{"compound": "F-decorated V_O near the interface of HfO2/SiO2/Si(001)", "system": "0.1 Å into the amorphous SiO2 from interface 1, the upper (001) face of Si against SiO2", "method": "hybrid DFT (HSE06)", "remark": "one site in one model; not checked against measurements", "binding energy Eb (> 0 if bound) with respect to the F interstitial 6.5 Å deep in Si, for EF at the Si VBM [eV]": 1.38, "binding energy relative to interstitial F at a depth of 6.5 Å in the Si (positive if bound) with the Fermi level at Si midgap [eV]": 1.38, "binding energy Eb vs. F_i located 6.5 Å into the Si (EF at the Si CBM, positive = bound) [eV]": 1.31}